Calculated properties

TiNb₂B₄ (001) in #71 | DFT (r2SCAN) | work function: 4.04 eV
La4Ir6O19 in I23 | DFT (r2SCAN) | formation energy: -1.90 eV per atom
MgGa₂O₄ in #91 | hybrid DFT (HSE06) | calculated band gap: 4.76 eV
PrAg₃Te₃ in #148 | a fit to the RPA's screening (on r2SCAN's bands) | inverse range of the screening: 1.21 Å⁻¹
Ta2Mo3 in I4/mmm | optB86b-vdW | density: 13.19 g/cm³ | energy above competing phases: -4 meV/atom | states at Fermi level: 0.57 per eV per atom
LuAuAl in #62 | DFT (r2SCAN) | density: 11.18 g/cm³ | energy above competing phases: 6 meV/atom | cohesive energy: 4.60 eV/atom | states at Fermi level: 0.46 per eV per atom
Ca₄GeN₄ in #14 | hybrid DFT (HSE06) | calculated least direct gap: 2.46 eV | calculated band gap with spin-orbit coupling: 2.46 eV
TlInTe (0001) in #156 | RPBE (remark: relaxed again to a c axis 14% longer than its try's) | adsorption energy of CO by RPBE: -0.02 eV
monoclinic AlNbO₄ | DFT (r2SCAN) | formation energy: -3.04 eV per atom
K₂MoF₅ in #62 | r2SCAN+U | bulk modulus: 28 GPa
zincblende MgS | r2SCAN+rVV10 | electrons' distance to the next band at their edge: 4.45 eV | holes' least distance to the next band, among the states near their edge: 0.00 eV | hole mass in the lightest direction: 1.55 mₑ | hole mass in the heaviest direction: 1.55 mₑ | distance from the holes' edge to the other spin's: 0.00 eV | holes' distance to the next band at their edge: 0.00 eV
Mg₄Hg₃ZnSi₈P₁₆ in #82 | r2SCANh | calculated band gap: 2.16 eV
Ba₂GaSnN in #11 | DFT (r2SCAN) | volume: 29.6 Å³ per atom
CdTi₂O₅ in #63 | derived from a search for surface states (r2SCAN) (remark: may differ on a face or cut of like energy) | share of the crystal's semilocal gap that the face keeps: 90 %
MoAl₂ in #63 | DFT (r2SCAN) | formation energy: -0.32 eV per atom
Sc₅Si₂Sb₂ in #64 | r2SCAN+rVV10 | density: 4.54 g/cm³ | energy above competing phases: -29 meV/atom | cohesive energy: 5.03 eV/atom | states at Fermi level: 0.73 per eV per atom
BiGa₂S₄ in #126 | r2SCAN+rVV10 | volume: 24.0 Å³ per atom
Sr₂Zr₇O₁₆ in #148 | DD-r2SCANH with spin-orbit coupling | calculated band gap: 6.54 eV
In₃Se₂S₂ in #166 | r2SCAN+rVV10 | bulk modulus: 42 GPa
ZnAlAsSe in #25 | hybrid DFT (HSE06) | calculated band gap: 1.85 eV
lakargiite (CaZrO₃) | r2SCAN, of the electrons alone, at long wavelengths | refractive index: 2.065 | birefringence: 0.020; vs measured: refractive index = 2.05 (orthorhombic perovskite, at 589 nm, least principal value)
ScSbO4 in Cmmm, face: (3 1 1) | r2SCAN+rVV10 | mean surface energy of the equilibrium shape: 1.48 J/m² | share of the equilibrium shape on its main form of face: 39 % | flatness of the equilibrium shape: 1.53 | elongation of the equilibrium shape: 1.28 | sphericity of the equilibrium shape: 0.869 | formation energy of a 5 nm particle: -2.470 eV per atom
SrZn₂N₂ in #164 | a search for surface states (r2SCAN) | calculated reach of empty surface states into the gap: 0.03 eV | calculated reach of filled surface states into the gap: 0.01 eV | calculated part of the gap that surface states fill: 0.04 eV
Hf₂Zr₂N₃ in #12 | DFT-PBEsol | formation energy: -1.69 eV per atom